r2SCAN+rVV10 run on AlMe2Cl adsorbed on bare 4H-SiC(11-20), molecular adsorption, coverage 0.93 nm⁻² (remark: this method missed its lab check; counts from the monomer, though the vapour can be largely dimers) finished: adsorption energy (negative if bound) = -3.45 eV
HSE06 ΔSCF on r2SCAN+rVV10 geometries run on gaseous bis(trimethylsilyl)tellurium (Te(SiMe3)2), Te atom (bonded to 2 Si), isolated-molecule calculation (remark: its lab check passed, but lacked some of these elements; its calibration, in a metal, may not carry over) finished: core-level Te 3d5/2 binding energy (from the vacuum level, calibrated to one measured line) = 578.47 eV